{"formula": "Sr₂GeSe₄", "sg": "Ama2, #40", "case": "point defect P_Se (3-fold site), 1 in 16", "xc": "hybrid DFT (HSE06)", "lattice constant a [Å]": 10.34, "lattice constant b [Å]": 10.67, "lattice constant c [Å]": 7.477, "mean distance from the doped site to its nearest neighbour [Å]": 2.294, "change in volume per atom [%]": -0.401}
{"formula": "FeCo₈Ni", "sg": "Pm, #6", "xc": "DFT (PBEsol)", "lattice constant a [Å]": 2.455, "lattice constant b [Å]": 3.981, "lattice constant c [Å]": 10.75}
{"formula": "Pd₄Si", "sg": "Fdd2, #43", "xc": "DFT (r2SCAN)", "lattice constant a [Å]": 9.485, "lattice constant b [Å]": 10.64, "lattice constant c [Å]": 6.024}
{"formula": "D022 vanadium trialuminide", "case": "point defect Zr_Al (site 2 of 2), 3.7% Zr", "xc": "DFT (r2SCAN)", "lattice constant a [Å]": 3.779, "lattice constant c [Å]": 8.284, "mean distance from the doped site to its 12 nearest neighbours [Å]": 2.804, "change in volume per atom [%]": 2.386}